DFT results

compound & system & functional & remark & segregation energy at the most favourable site relative to the corresponding bulk RuAl site, negative if bound [eV] \\
\hline
Co occupying the Ru sublattice at the Σ9 (221)[1-10] symmetric tilt boundary of CsCl-structured RuAl & solute coverage of 1.25 nm⁻² & DFT (r2SCAN) & not checked against measurements; the functionals disagree on the sign & -0.18 \\